wurtzite AlN alloyed with In at 16.7% of the cation sites, zero stress, one Al40In8N48 special quasirandom structure (SQS) by r2SCAN meta-GGA => static k value perpendicular to the c-axis at fixed strain 8.43, static dielectric constant along c at fixed strain 9.82
nitrogen substituting for oxygen in amorphous indium gallium zinc oxide (In:Ga:Zn = 2:1:1), O site originally coordinated by two Ga (1.86, 1.88 Å), one Zn (2.10 Å) and one In (2.14 Å) by HISS (remark: a learned potential made the glass; not checked against measurements, and a related check on crystals missed; a single hole may be bound too weakly; one site in one model) => (0/+) CTL below the CBM 0.84 eV, (−/0) CTL below the CBM 2.03 eV, (0/+) CTL above the VBM 2.32 eV, (−/0) CTL above the VBM 1.13 eV
one Sb atom on free-standing monolayer graphene with three missing atoms forming a trivacancy by HSE06+rVV10 on r2SCAN+rVV10 geometries (remark: the same calculation in r2SCAN+rVV10 missed its lab check) => Eb at the lowest-energy site, relative to the free atom (positive = bound) 5.45 eV, saddle-point energy for permeation relative to the free atom -3.84 eV, energy of the lowest-energy site referenced to the adatom on the pristine sheet -5.26 eV, energy relative to an adatom on the pristine sheet at the transition state for passing through -3.65 eV
a-SiO2 (4.1 OH/nm²), reaction O-H* + MoO2Cl2 → O-MoO2Cl* + HCl at a full inhibitor layer of pivalic acid (bound by tBuCOOH + OH* → C5H9O2* + H2O; 2.8 per nm²), less one molecule per cell,, lateral cell area 1.45 nm², under 10 Pa of gas by transition-state theory on ωB97M-V//r2SCAN+rVV10 (remark: not checked against measurements; one patch of a glass that a learned potential made; the slab has a lower form; with estimated vibrations) => activation energy for reaction out of the adsorbed state from the Arrhenius equation at 400 °C 0.76 eV, base-10 logarithm of the unimolecular rate constant from the adsorbed state in s⁻¹ at 400 °C 7.6, log10(k_−1/s⁻¹) for the reverse step at 400 °C 10.2, log10 of the reactive uptake coefficient at 400 °C -5.4
wurtzite InN [P63mc], interstitial Na by r2SCAN meta-GGA => shortest Na–N bond length, q = +1 2.28 angstrom
gaseous GeCl4, name: germanium tetrachloride by ωB97M-V//ωB97X-D3(BJ) => vertical ionisation energy (VIE) 12.06 eV
gas-phase dissociative electron attachment e⁻ + TiCl3(OMe) → TiCl3 + OCH3⁻ by PBE0-D3(BJ)//ωB97X-D3(BJ) (remark: not checked against measurements) => thermochemical threshold at 0 K 2.50 eV
formation of CrO(NH2)(OH)Cl2 from CrO2Cl2 and NH3 via gas-phase addition by r2SCAN-D4//ωB97X-D3(BJ) (remark: not checked against measurements; a species has a lower, rearranged form) => 298 K reaction enthalpy 70.1 kJ mol⁻¹
dissociation of adsorbed Cp into adsorbed cyclo[CCHCHCHCH] and an adsorbed H atom on Ru(0001) by rev-vdW-DF2 (remark: not checked against measurements) => ΔrE for separately adsorbed species 0.32 eV
HfF4(100), reaction Hf(Me2amd)2* + 2 F* → Hf vacancy + HfF2(Me2amd)2(g) (Me2amd = N,N'-dimethylacetamidinate) at a top Hf atom (originally bonded to 6 F), simulation cell with a 1.52 nm² cross-section parallel to the surface by RPBE//r2SCAN+rVV10 (remark: not checked against measurements; a state may be metastable) => etch product desorption energy -0.39 eV
CH4 adsorbed on the Mo(110) surface by rev-vdW-DF2 => C–H bond distance in the adsorbate 1.10 angstrom
reaction SiN(C(CH3)(NCH3))(CH3)* → Me-amd* + Si* on Si-terminated IrSi(011) (axes b < a < c), Me-amd: N,N'-dimethylacetamidinate by harmonic transition-state theory on optB88-vdW//rev-vdW-DF2 (remark: the same calculation in rev-vdW-DF2 missed its lab check on barriers) => log10 of the forward rate constant in s⁻¹ at 200 °C 3.0, log10 of the forward rate constant in s⁻¹ at 300 °C 4.7, log10 of the forward rate constant in s⁻¹ at 400 °C 6.0, log10 of the site-normalized backward rate constant in s⁻¹ at unit coverages, 300 °C 7.6